Crystal; Symmetry; System; Method; Remark; Result
TaN; P-62m; silver impurity atoms dissolved, rich limits set by the pure elements or spontaneous vacancies, ignoring other compounds; r²SCAN; "this method missed its lab check; may not be converged with the cell's size; this route is in doubt"; "equilibrium activation energy Q for diffusion via Ta vacancies in the Ta-rich limit, measured from its lowest-energy site 6.88 eV; equilibrium activation energy for diffusion by the Ta vacancy mechanism, relative to its most stable site (N-rich limit) 4.18 eV"
Ta2N; P-31m; calcium impurity atoms dissolved, rich limits set by the pure elements or spontaneous vacancies, ignoring other compounds; optB86b-vdW on r2SCAN geometries; the same calculation in r2SCAN missed its lab check; "equilibrium activation energy Q for diffusion via Ta vacancies in the Ta-rich limit, measured from its lowest-energy site 6.22 eV; equilibrium activation energy for diffusion by the Ta vacancy mechanism, relative to its most stable site (N-rich limit) 4.68 eV"
Ta2C; P-3m1; scandium impurity atoms dissolved, rich limits set by the pure elements or spontaneous vacancies, ignoring other compounds; optB86b-vdW on r2SCAN geometries; the same calculation in r2SCAN missed its lab check; "equilibrium activation energy Q for diffusion via Ta vacancies in the Ta-rich limit, measured from its lowest-energy site 8.45 eV; equilibrium activation energy for diffusion by the Ta vacancy mechanism, relative to its most stable site (C-rich limit) 7.46 eV"